Computed values

According to optB88-vdW//rev-vdW-DF2, the H-elimination step cyclo[CH$_{2}$CH$_{2}$CH$_{2}$CH$_{2}$CH]* → cyclo[CH$_{2}$CH$_{2}$CH$_{2}$CHCH]* + H* on a CoAl(110) slab with Al/Co termination (remark: not checked against measurements) has a reaction energy for separately adsorbed reactants and products of -0.84 eV.
According to rev-vdW-DF2, the dissociation of adsorbed BH$_{3}$ into adsorbed BH$_{2}$ and H on F-precovered Ir(111) (13.6 F atoms per nm²) (A = 1.03 nm²) (remark: not checked against measurements) has a reaction energy for separately adsorbed reactants and products of -1.10 eV.
At the r2SCAN+rVV10 level, the etch step *WOF + *F → WOF2(g) (the W is an adatom, and takes F from the terrace) on W(110) with 3.5 F per nm² on its terrace (1.13 nm² cell) (remark: not checked against measurements; a structure isn't fully relaxed; its electronic state is in doubt; the open-shell product is less sure) shows a ΔE$_{rxn}$ including desorption of the products of 5.66 eV and a desorption energy (E$_{des}$) of the gas-phase product of 5.12 eV.
According to rev-vdW-DF2//r2SCAN+rVV10, the reaction O-H* + Hf(NMe2)4 → O-Hf(NMe2)3* + HNMe2 (with further changes of bonds; Hf(NMe2)4 = tetrakis(dimethylamido)hafnium) on amorphous Si2N2O with 1.7 NH2, 3.4 OH and 3.4 NH per nm² (1.18 nm² cell) (remark: not checked against measurements; its edge-sharing tetrahedra may be unusually reactive; one patch of a glass that a learned potential made; the slab has a lower form) has a reaction energy including product desorption, relative to the separated reactants, with the surface annealed of -1.59 eV.
At the RPBE//rev-vdW-DF2 level, the reaction MoI4* + SiCl3* → MoI3* + SiCl3I* on Si-terminated tetragonal MoSi2(112) (remark: this method puts whole depositions too far uphill) shows a reaction energy for separately adsorbed reactants and products of -0.59 eV.
At the RPBE//rev-vdW-DF2 level, the reaction Al(Me-amd)* → Al* + Me-amd* on Al-terminated RuAl(100) (Me-amd: N,N'-dimethylacetamidinate) (remark: this method puts whole depositions too far uphill) shows a reaction energy for separately adsorbed reactants and products of -0.63 eV.
At the optB88-vdW//rev-vdW-DF2 level, the step with initial state cyclo[C(C(C)(CH$_{2}$))CHCHC(CH$_{2}$)CHCH]* and final state cyclo[C(C(C)(CH))CHCHC(CH$_{2}$)CHCH]* + H* on Ru (0001) (remark: not checked against measurements) shows a reaction energy for separately adsorbed reactants and products of 0.29 eV.
According to r2SCAN+rVV10//rev-vdW-DF2, the Ir(CH$_{2}$CHCH$_{2}$)(CO)$_{3}$* fragmentation step giving Ir(CO)$_{3}$* + CH$_{2}$CHCH$_{2}$* on an IrAl(110) slab with an Al/Ir mixed termination (remark: this method puts whole depositions too far uphill) has a reaction energy for separately adsorbed reactants and products of -0.47 eV.
At the rev-vdW-DF2//r2SCAN+rVV10 level, the reaction O-H* + Ru(EtCp)2 → O-Ru(EtCp)* + EtCpH (Ru(EtCp)2 = bis(ethylcyclopentadienyl)ruthenium) at a full inhibitor layer of benzotriazole (bound by benzotriazole + OH* → C6H4N3* + H2O; 2.1 per nm²) on a-SiO$_{2}$ slab with 4.1 surface OH per nm² (supercell area of 1.45 nm²) (remark: not checked against measurements; one patch of a glass that a learned potential made; the slab has a lower form) shows a reaction energy to the adsorbed products, relative to the separated reactants of 0.67 eV.
At the rev-vdW-DF2//r2SCAN+rVV10 level, the reaction CH3* → CH2* + H* (decomposition of an adsorbed fragment; the group's H moves to a surface C atom that is bonded to its site) at two bonded surface atoms (Si-CH3 and bare C) on otherwise H-covered 4H-SiC(11$\bar{2}$0) (surface supercell of 1.07 nm²) (remark: not checked against measurements) shows a reaction energy of 0.08 eV.
At the RPBE//rev-vdW-DF2 level, the reaction Si2H6* + Cl* → SiH3SiH2* + HCl* on Si-terminated ZrSi2(021) (axes c < a < b) (remark: not checked against measurements; a pose with a barely broken bond is lower) shows a reaction energy for separately adsorbed reactants and products of 0.52 eV.
At the rev-vdW-DF2 level, decomposition of adsorbed CNH$_{2}$ to adsorbed NH$_{2}$ and adsorbed atomic carbon on N/Ti-terminated TiN(100) (remark: not checked against measurements) shows a reaction energy for separately adsorbed reactants and products of 0.13 eV.
According to optB88-vdW//r2SCAN+rVV10, the reaction Mo(MeCp)(CO)2(NO) → O* + C8H7MoNO2* (Mo(MeCp)(CO)2(NO) = dicarbonyl(methylcyclopentadienyl)(nitrosyl)molybdenum) at a full inhibitor layer of butanethiol (bound by BuSH → C4H9S* + ½ H2; 5.9 per nm²), less one molecule per cell, on bare Mo(110) (1.54 nm² cell) (remark: not checked against measurements; the inhibitors move aside, over an unknown barrier) has a reaction energy to the adsorbed products, relative to the separated reactants of -4.03 eV.
According to r2SCAN+rVV10, the reaction BuSH → SBu* + H* (by S-H scission; BuSH = butanethiol) on bare Pnma-NiSi(010) (b < a, c) (supercell area of 1.13 nm²) (remark: not checked against measurements; the slab has a lower form) has a reaction energy to the adsorbed products, relative to the separated reactants of -2.49 eV.
At the rev-vdW-DF2 level, the reaction COOH* → CO2* + H* on Si-terminated NbSi2(10-12) (remark: not checked against measurements; the surface itself rearranges) shows a reaction energy for separately adsorbed reactants and products of -0.24 eV.
According to optB88-vdW//rev-vdW-DF2, surface decomposition of CH$_{2}$CH* to CH$_{2}$C* + H* on the Si termination of TaSi$_{2}$(10$\bar{1}$2) (remark: not checked against measurements) has a reaction energy for separately adsorbed reactants and products of -0.13 eV.